First-principles data

Compound; Space group; System; Functional; Result
Cd5Hg2ZnSe8; Cm, #8; I-on-Se substitution (ISe) (site 2 of 8), 6.25% I doping; DFT-PBEsol; "lattice constant a 15.92 Å; b 4.306 Å; c-axis length 14.92 Å; average nearest-neighbor distance at the 4-coordinate dopant site 3.016 Å; atomic volume change ΔΩ/Ω0 2.628 %"
AlNbO4; Cmmm, #65; -; DFT-PBEsol; hole conductivity effective mass (directional harmonic mean) 1.640 m_e